DFT results

crystal & symmetry & case & theory & result \\
\hline
Fe8MnNi & P3m1 & - & PET-OMat-S (machine-learned potential) & shear modulus (Hill average) 121.9 GPa; Young's modulus (Hill average) 294.5 GPa; elastic constant C11 352.0 GPa; elastic constant C12 93.42 GPa; elastic constant C13 62.89 GPa; elastic constant C33 367.8 GPa \\
Au2AsSe & R-3m & - & PET-MAD-S 1.6 (machine-learned potential) & shear modulus (Hill average) 18.63 GPa; Young's modulus (Hill average) 52.51 GPa; elastic constant C11 119.7 GPa; elastic constant C12 72.65 GPa; elastic constant C13 93.91 GPa; elastic constant C33 111.6 GPa \\
NbSi3C4 & R3m & - & SevenNet-l3i5 (machine-learned potential) & shear modulus (Hill average) 87.96 GPa; Young's modulus (Hill average) 228.2 GPa; elastic constant C11 347.9 GPa; elastic constant C12 117.0 GPa; elastic constant C13 94.83 GPa; elastic constant C33 379.9 GPa \\
La4AlSbSe2 & P2/m, monoclinic & - & SevenNet-l3i5 (machine-learned potential) & shear modulus (Hill average) 23.48 GPa; Young's modulus (Hill average) 61.63 GPa; Poisson's ratio (Hill average) 0.312; longitudinal speed of sound in a polycrystal 3.898 km/s; transverse speed of sound in a polycrystal 2.036 km/s; elastic Debye temperature 214.5 K \\
Zr3Cr2C2N3 & I4mm, tetragonal & - & PET-OMat-S (machine-learned potential) & shear modulus (Hill average) 130.0 GPa; Young's modulus (Hill average) 323.6 GPa; elastic constant C11 392.0 GPa; elastic constant C12 138.0 GPa; elastic constant C13 105.8 GPa; elastic constant C33 416.7 GPa \\
Al3BP3Sb & Amm2, orthorhombic & - & MACE-MPA-0 (machine-learned potential) & shear modulus (Hill average) 40.81 GPa; Young's modulus (Hill average) 106.3 GPa; Poisson's ratio (Hill average) 0.303; Vickers hardness (empirical estimate) 6.162 GPa; longitudinal speed of sound in a polycrystal 6.784 km/s; transverse speed of sound in a polycrystal 3.609 km/s \\
InScGe2O7 & C2/m & C2 order with 67% unlike pairs & MACE-MPA-0 (machine-learned potential) & shear modulus (Hill average) 50.42 GPa; Young's modulus (Hill average) 133.8 GPa; highest zone-centre vibration of the computed cell 913.8 cm⁻¹; energy relative to the C2 order with 100% unlike pairs -3.474 meV/atom; Poisson's ratio (Hill average) 0.327; longitudinal speed of sound in a polycrystal 6.403 km/s \\
BaMgAu2Zn & F222, orthorhombic & F222 ordering & PET-OMat-S (machine-learned potential) & shear modulus (Hill average) 13.84 GPa; Young's modulus (Hill average) 37.80 GPa; highest zone-centre vibration of the computed cell 237.5 cm⁻¹; energy relative to the I-4m2 order 3.079 meV/atom; Poisson's ratio (Hill average) 0.365; longitudinal speed of sound in a polycrystal 2.800 km/s \\
Sc5PtAg4 & P4/mmm, tetragonal & - & PET-OMat-S (machine-learned potential) & shear modulus (Hill average) 26.53 GPa; Young's modulus (Hill average) 72.07 GPa; elastic constant C11 105.4 GPa; elastic constant C12 77.22 GPa; elastic constant C13 75.38 GPa; elastic constant C33 97.20 GPa \\
ZnHg2STe2 & P3m1 & - & PBEsol & shear modulus (Hill average) 13.87 GPa; Young's modulus (Hill average) 37.84 GPa; elastic constant C11 62.52 GPa; elastic constant C12 35.77 GPa; elastic constant C13 34.52 GPa; elastic constant C33 86.76 GPa \\
In2Ga3P2Sb3 & R3m, rhombohedral & - & PET-MAD-S 1.6 (machine-learned potential) & shear modulus (Hill average) 28.51 GPa; Young's modulus (Hill average) 72.51 GPa; elastic constant C11 92.51 GPa; elastic constant C12 32.18 GPa; elastic constant C13 29.46 GPa; elastic constant C33 110.2 GPa \\
GaAl4N2As3 & R3m, rhombohedral & - & PET-OMat-S (machine-learned potential) & shear modulus (Hill average) 32.98 GPa; Young's modulus (Hill average) 87.35 GPa; elastic constant C11 114.0 GPa; elastic constant C12 65.72 GPa; elastic constant C13 51.41 GPa; elastic constant C33 192.7 GPa \\
In4NP3 & P3m1, trigonal & - & GFN1-xTB (tight binding) & shear modulus (Hill average) 22.09 GPa; Young's modulus (Hill average) 59.52 GPa; elastic constant C11 98.44 GPa; elastic constant C12 49.46 GPa; elastic constant C13 43.00 GPa; elastic constant C33 118.4 GPa \\
Ca2Ir4GaSi3 & P-4m2, tetragonal & - & SevenNet-l3i5 (machine-learned potential) & shear modulus (Hill average) 36.94 GPa; Young's modulus (Hill average) 102.9 GPa; elastic constant C11 209.1 GPa; elastic constant C12 131.7 GPa; elastic constant C13 137.4 GPa; elastic constant C33 210.4 GPa \\
Cu5SnGe & P4/mmm, tetragonal & - & PET-OMat-S (machine-learned potential) & shear modulus (Hill average) 30.42 GPa; Young's modulus (Hill average) 83.25 GPa; elastic constant C11 164.8 GPa; elastic constant C12 60.11 GPa; elastic constant C13 89.59 GPa; elastic constant C33 140.0 GPa \\
Hg3Zn2S5 & I-4m2 & - & MACE-MPA-0 (machine-learned potential) & shear modulus (Hill average) 19.21 GPa; Young's modulus (Hill average) 51.63 GPa; elastic constant C11 88.23 GPa; elastic constant C12 26.47 GPa; elastic constant C13 48.17 GPa; elastic constant C33 75.42 GPa \\